DFT results

1. rutile-type TiO2, coherent (001) epitaxy on SnO2, no misfit relaxation, film symmetry I-4: GGA-PBEsol (remark: not checked against measurements) lowest zone-center optical phonon (24-atom cell, no LO-TO splitting) 62 cm-1, highest zone-center optical phonon (24-atom cell, no LO-TO splitting) 763 cm-1
2. anatase polymorph of TiO2 doped substitutionally with 2 Al (for Ti) and interstitially with 2 H per 8 formula units, space group P21, fully optimized lattice, most stable atomic arrangement found: GGA-PBEsol (remark: not checked against measurements) lowest zone-center optical phonon (26-atom cell, no LO-TO splitting) 73 cm-1, highest zone-center optical phonon (26-atom cell, no LO-TO splitting) 3001 cm-1
3. CaZrO3 in its perovskite form, (110)-oriented film under +2% biaxial strain, Pnma phase: GGA-PBEsol (remark: not checked against measurements) lowest zone-center optical phonon (20-atom cell, no LO-TO splitting) 75 cm-1, highest zone-center optical phonon (20-atom cell, no LO-TO splitting) 751 cm-1
4. rutile TiO2 with 2 Ti replaced by Er and 1 oxygen vacancy in a supercell of 12 formula units, Pm-symmetry configuration, lowest in energy of those found, stress σ = 0: GGA-PBEsol (remark: not checked against measurements; the rutile cell can't hold a distortion that may lower it; its symmetry isn't settled) lowest zone-center optical phonon (35-atom cell, no LO-TO splitting) 12 cm-1, highest zone-center optical phonon (35-atom cell, no LO-TO splitting) 832 cm-1
5. rutile TiO2 with 1 Al for Ti and 1 F for O in 8 formula units, lowest arrangement found, (101) film clamped to the lattice of IrO2, space group P1: GGA-PBEsol (remark: not checked against measurements; for one orientation of the dopants) lowest zone-center optical phonon (24-atom cell, no LO-TO splitting) 68 cm-1, highest zone-center optical phonon (24-atom cell, no LO-TO splitting) 818 cm-1
6. perovskite BaTiO3 with 1 Ba replaced by Mg in a supercell of 8 formula units, SG P4mm, σij = 0: GGA-PBEsol (remark: not checked against measurements) lowest zone-center optical phonon (40-atom cell, no LO-TO splitting) 85 cm-1, highest zone-center optical phonon (40-atom cell, no LO-TO splitting) 786 cm-1
7. superlattice of alternating rutile TiO2 and SiO2 layers in the (100) orientation, 1 cation layers alternating with 3, no applied stress, P2/m space group: GGA-PBEsol (remark: not checked against measurements) lowest zone-center optical phonon (24-atom cell, no LO-TO splitting) 81 cm-1, highest zone-center optical phonon (24-atom cell, no LO-TO splitting) 925 cm-1
8. rutile-type TiO2 with 3 Ce substituted for Ti per 8 formula units, C2, one SQS, σij = 0: GGA-PBEsol (remark: not checked against measurements) lowest zone-center optical phonon (24-atom cell, no LO-TO splitting) 34 cm-1, highest zone-center optical phonon (24-atom cell, no LO-TO splitting) 780 cm-1
9. anatase TiO2 supercell of 12 formula units with 2 Ti replaced by Bi and 1 O vacancy, space group P1, fully optimized lattice, most stable atomic arrangement found: GGA-PBEsol (remark: not checked against measurements; the anatase cell is partly reconstructed) lowest zone-center optical phonon (35-atom cell, no LO-TO splitting) 61 cm-1, highest zone-center optical phonon (35-atom cell, no LO-TO splitting) 859 cm-1
10. rutile TiO2 with 2 Ti replaced by Ga and 1 oxygen vacancy in a supercell of 8 formula units, (001) epilayer, -2% biaxial strain, most stable atomic arrangement identified, sp. gr. P1: GGA-PBEsol (remark: not checked against measurements) lowest zone-center optical phonon (23-atom cell, no LO-TO splitting) 58 cm-1, highest zone-center optical phonon (23-atom cell, no LO-TO splitting) 840 cm-1
11. anatase TiO2 co-doped with 2 La on Ti and 2 Cl on O sites per 8 formula units, lowest-energy configuration found, relaxed to zero stress, space group P-1: GGA-PBEsol (remark: not checked against measurements; the anatase cell is probably only metastable; the anatase cell is partly reconstructed) lowest zone-center optical phonon (24-atom cell, no LO-TO splitting) 55 cm-1, highest zone-center optical phonon (24-atom cell, no LO-TO splitting) 808 cm-1
12. rutile TiO2 with 2 Ti replaced by Al and 1 oxygen vacancy in a supercell of 8 formula units, most stable configuration found, (110)-oriented film, -2% in-plane biaxial strain, Cm symmetry: GGA-PBEsol (remark: not checked against measurements) lowest zone-center optical phonon (23-atom cell, no LO-TO splitting) 89 cm-1, highest zone-center optical phonon (23-atom cell, no LO-TO splitting) 874 cm-1
13. rutile TiO2 with 2 Ti replaced by Al and 1 oxygen vacancy in a supercell of 8 formula units, lowest-energy configuration found, (110) film epitaxially strained to IrO2, space group Cm: GGA-PBEsol (remark: not checked against measurements) lowest zone-center optical phonon (23-atom cell, no LO-TO splitting) 51 cm-1, highest zone-center optical phonon (23-atom cell, no LO-TO splitting) 849 cm-1
14. Ruddlesden-Popper Sr3Ti2O7, (001) film clamped to the lattice of SrVO3, space group Ccce: GGA-PBEsol (remark: not checked against measurements) lowest zone-center optical phonon (24-atom cell, no LO-TO splitting) 86 cm-1, highest zone-center optical phonon (24-atom cell, no LO-TO splitting) 854 cm-1
15. TiO2 (anatase, 8 f.u.) with Ti partially replaced by 1 In and 1 P, most stable configuration found, cell and ions fully relaxed, Cm symmetry: GGA-PBEsol (remark: not checked against measurements) lowest zone-center optical phonon (24-atom cell, no LO-TO splitting) 44 cm-1, highest zone-center optical phonon (24-atom cell, no LO-TO splitting) 889 cm-1
16. rutile TiO2 with 2 Al for Ti and 1 O vacancy in 16 formula units, lowest arrangement found, (110) film clamped to the lattice of IrO2, space group Cm: GGA-PBEsol (remark: not checked against measurements; the rutile cell can't hold a distortion that may lower it; for one orientation of the dopants) lowest zone-center optical phonon (47-atom cell, no LO-TO splitting) 63 cm-1, highest zone-center optical phonon (47-atom cell, no LO-TO splitting) 868 cm-1
17. rutile-type TiO2, (110) film strained 25% of the way to the lattice of WO2, space group Imma: GGA-PBEsol (remark: not checked against measurements) lowest zone-center optical phonon (24-atom cell, no LO-TO splitting) 41 cm-1, highest zone-center optical phonon (24-atom cell, no LO-TO splitting) 792 cm-1
18. Sr4Ti3O10 member of the Ruddlesden-Popper homologous series, (001) film at -3% biaxial strain, space group Cmce: GGA-PBEsol (remark: not checked against measurements; the Ruddlesden-Popper cell can't hold tilts that may lower it) lowest zone-center optical phonon (34-atom cell, no LO-TO splitting) 76 cm-1, highest zone-center optical phonon (34-atom cell, no LO-TO splitting) 865 cm-1
19. TiO2 in the rutile structure with Ga on 1 of the Ti sites and Li on 1 of the interstitial sites in 8 formula units, lowest-energy configuration found, relaxed to zero stress, space group P-1: GGA-PBEsol (remark: not checked against measurements) lowest zone-center optical phonon (25-atom cell, no LO-TO splitting) 20 cm-1, highest zone-center optical phonon (25-atom cell, no LO-TO splitting) 800 cm-1
20. a (111) superlattice of rock-salt MgO and BeO, 2 and 1 cation planes in turn, stress-free, space group P1: GGA-PBEsol (remark: not checked against measurements; the rock-salt cell is probably only metastable; the rock-salt cell is far from its ideal form; functionals give different space groups) lowest zone-center optical phonon (24-atom cell, no LO-TO splitting) 101 cm-1, highest zone-center optical phonon (24-atom cell, no LO-TO splitting) 1123 cm-1
21. (111) SrTiO3/CaTiO3 perovskite SL, space group P21, fully relaxed cell, 1/3 cation-plane repeat: GGA-PBEsol (remark: not checked against measurements) lowest zone-center optical phonon (40-atom cell, no LO-TO splitting) 59 cm-1, highest zone-center optical phonon (40-atom cell, no LO-TO splitting) 803 cm-1
22. NaCl-type SrO–BaO superlattice with (001) orientation, 2 cation layers alternating with 1, no applied stress, I4/mmm space group: GGA-PBEsol (remark: not checked against measurements) lowest zone-center optical phonon (24-atom cell, no LO-TO splitting) 51 cm-1, highest zone-center optical phonon (24-atom cell, no LO-TO splitting) 457 cm-1
23. superlattice of alternating rutile TiO2 and GeO2 layers in the (110) orientation, 1 and 3 cation planes in turn, stress-free, space group Pmm2: GGA-PBEsol (remark: not checked against measurements) lowest zone-center optical phonon (48-atom cell, no LO-TO splitting) 81 cm-1, highest zone-center optical phonon (48-atom cell, no LO-TO splitting) 842 cm-1
24. anatase-based superlattice with TiO2 and ZrO2 layers parallel to the (100) plane, 2 cation layers alternating with 1, no applied stress, C2/m space group: GGA-PBEsol (remark: not checked against measurements) lowest zone-center optical phonon (36-atom cell, no LO-TO splitting) 60 cm-1, highest zone-center optical phonon (36-atom cell, no LO-TO splitting) 845 cm-1
25. Sr5Ti4O13 member of the Ruddlesden-Popper homologous series, +0.5% biaxially strained (001) film, Cc structure: GGA-PBEsol (remark: not checked against measurements) lowest zone-center optical phonon (44-atom cell, no LO-TO splitting) 28 cm-1, highest zone-center optical phonon (44-atom cell, no LO-TO splitting) 813 cm-1
26. perovskite-phase SrTiO3 with 1 titanium substituted for strontium and 1 strontium vacancy for every 4 formula units, space group P1, fully optimized lattice, most stable atomic arrangement found: GGA-PBEsol (remark: not checked against measurements) lowest zone-center optical phonon (19-atom cell, no LO-TO splitting) 83 cm-1, highest zone-center optical phonon (19-atom cell, no LO-TO splitting) 862 cm-1
27. Sr3Ti2O7 member of the Ruddlesden-Popper homologous series, epitaxial (001) film, -0.5% in-plane biaxial strain, I4/mmm symmetry: GGA-PBEsol (remark: not checked against measurements) lowest zone-center optical phonon (24-atom cell, no LO-TO splitting) 60 cm-1, highest zone-center optical phonon (24-atom cell, no LO-TO splitting) 827 cm-1
28. TiO2 in the rutile structure with Ti partially replaced by Ga and Sb (4 and 4, respectively, in 8 formula units), lowest-energy configuration found, relaxed to zero stress, space group P-421m: GGA-PBEsol (remark: not checked against measurements) lowest zone-center optical phonon (24-atom cell, no LO-TO splitting) 110 cm-1, highest zone-center optical phonon (24-atom cell, no LO-TO splitting) 764 cm-1
29. anatase (TiO2)_8 containing 3 substitutional Ge at Ti positions, P2, one SQS, σij = 0: GGA-PBEsol (remark: not checked against measurements) lowest zone-center optical phonon (24-atom cell, no LO-TO splitting) 72 cm-1, highest zone-center optical phonon (24-atom cell, no LO-TO splitting) 805 cm-1
30. anatase TiO2 supercell of 8 formula units with 1 Ti replaced by Zn and 1 O vacancy, most stable configuration found, cell and ions fully relaxed, Cm symmetry: GGA-PBEsol (remark: not checked against measurements) lowest zone-center optical phonon (23-atom cell, no LO-TO splitting) 40 cm-1, highest zone-center optical phonon (23-atom cell, no LO-TO splitting) 908 cm-1
31. perovskite BaZrO3, (111) film at 0% biaxial strain, space group P-1: GGA-PBEsol (remark: not checked against measurements; its symmetry isn't settled) lowest zone-center optical phonon (20-atom cell, no LO-TO splitting) 22 cm-1, highest zone-center optical phonon (20-atom cell, no LO-TO splitting) 788 cm-1
32. perovskite SrTiO3 with 4 Ca for Sr in 8 formula units, one quasi-random cell, stress-free, space group Pmm2: GGA-PBEsol (remark: not checked against measurements) lowest zone-center optical phonon (40-atom cell, no LO-TO splitting) 42 cm-1, highest zone-center optical phonon (40-atom cell, no LO-TO splitting) 814 cm-1